DFT results

Task: estimate the r2SCAN meta-GGA result for Ti2NbRe (Fm-3m).
Answer: volumetric mass density 9.67 g cm⁻³, energy above the lowest-energy combination of other phases 129 meV per atom, cohesive energy 5.97 eV per atom and density of states at the Fermi energy 1.36 per eV per atom

Q: What does r2SCAN meta-GGA give for the La-Mg-Ni-In compound LaMg3NiIn (Cmcm)?
A: The volumetric mass density is 4.72 g cm⁻³, the energy above the lowest-energy combination of other phases is 68 meV per atom, the cohesive energy is 2.95 eV per atom and the density of states at the Fermi energy is 0.72 per eV per atom.

Task: estimate the r2SCAN meta-GGA result for LiNbF6 (lithium niobium fluoride) (Fm-3m).
Answer: volumetric mass density 2.97 g cm⁻³, energy above the lowest-energy combination of other phases -80 meV per atom and cohesive energy 5.04 eV per atom

Task: estimate the r2SCAN meta-GGA result for LuBr2F (Immm).
Answer: volumetric mass density 5.15 g cm⁻³, energy above the lowest-energy combination of other phases 18 meV per atom and cohesive energy 4.80 eV per atom

Q: What does r2SCAN+rVV10 give for BaAlGeF (P4/nmm)?
A: The volumetric mass density is 4.88 g cm⁻³, the cohesive energy is 4.66 eV per atom and the density of states at the Fermi energy is 0.116 per eV per atom.

Q: What does r2SCAN meta-GGA give for BaUO2Br6 (P1)?
A: The volumetric mass density is 4.40 g cm⁻³ and the cohesive energy is 4.06 eV per atom.

Task: estimate the r2SCAN meta-GGA result for HgZn(SeCN)4 (I-4).
Answer: volumetric mass density 3.66 g cm⁻³, energy above the lowest-energy combination of other phases 345 meV per atom and cohesive energy 4.22 eV per atom

Experimentally, LiBaH3 (Pm-3m) has a density of 3.756 g/cm³ (perovskite, X-ray powder diffraction).
Task: estimate the r2SCAN+rVV10 result for LiBaH3 (lithium barium hydride) (Pm-3m).
Answer: volumetric mass density 3.88 g cm⁻³, energy above the lowest-energy combination of other phases -65 meV per atom and cohesive energy 2.82 eV per atom

Task: estimate the DFT-LDA result for Hf4ZnSi (hafnium zinc silicide) (P4/mcc).
Answer: volumetric mass density 12.47 g cm⁻³ and density of states at the Fermi energy 0.92 per eV per atom

Q: What does r2SCAN+D4 give for Si2CN2H2 (Cmc2_1)?
A: The volumetric mass density is 2.57 g cm⁻³ and the energy above the lowest-energy combination of other phases is 43 meV per atom.

As measured, NbN (Fm-3m) has a density of 8.47 g/cm³ (δ, cubic, B1 (rock-salt), calculated from X-ray lattice constants).
Task: estimate the r2SCAN meta-GGA result for NbN (niobium nitride) (Fm-3m).
Answer: volumetric mass density 8.28 g cm⁻³, energy above the lowest-energy combination of other phases 230 meV per atom and density of states at the Fermi energy 0.44 per eV per atom

Q: What does GGA-PBEsol give for the Y-Cd compound YCd2 (P6/mmm)?
A: The volumetric mass density is 7.44 g cm⁻³ and the density of states at the Fermi energy is 0.70 per eV per atom.